GGA-PBEsol run on calcite-type gallium orthoborate (remark: without LO-TO splitting) finished: highest phonon wavenumber at q = 0 (without LO–TO splitting) = 1232 1/cm